First-principles data

An ordered monolayer of the alkyne C6H10 (R-C≡CH → RCC* + ½ H2, R = butyl) on adsorbate-free RuAl(110) (1-molecule cell, 3.99 molecules/nm²) was studied in rev-vdW-DF2 (remark: not checked against measurements; r2SCAN+rVV10's magnetism here may be an artefact), where its monolayer formation energy per molecule from the uncoated substrate and the vapor (negative values favorable) equals -2.54 eV, its reaction energy per unit area relative to the uncoated surface and gas-phase molecules (negative = favorable) equals -10.1 eV/nm² and its substrate workfunction (WF) before SAM deposition equals 4.95 eV.